DFT (PBEsol) gives cubic zinc(II) sulfide ((001)-plane biaxial strain: +2%) (remark: doubtful) a direction-averaged in-plane stress σ$_{ip}$ (positive for tension) of 1.766 GPa.
PBE+D3(BJ) gives GaBNAs (P$\bar{6}$m2, hexagonal) (under biaxial strain of +1% in the (0001) plane, other dimensions fixed) (remark: doubtful) a direction-averaged in-plane stress σ$_{ip}$ (positive for tension) of 5.108 GPa.